First-principles data

When Al1 Ga1 P1 Sb1 in R3m is calculated with PBE, the a-axis lattice constant is 4.133 Å, the c is 20.38 Å, the mass density is 4.121 g cm⁻³, the average nearest-neighbor distance ⟨d_NN⟩ is 2.467 Å, the smallest first-neighbour distance of antimony is 2.598 Å and the distance from antimony to the furthest atom in its first coordination sphere is 2.692 Å. When the cadmium indium aluminum oxide CdInAlO4 in Imma (+4.5% biaxial strain in the (001) plane, other dimensions held) is calculated with HSE06@PBE, the computed E_g^dir is 2.383 eV.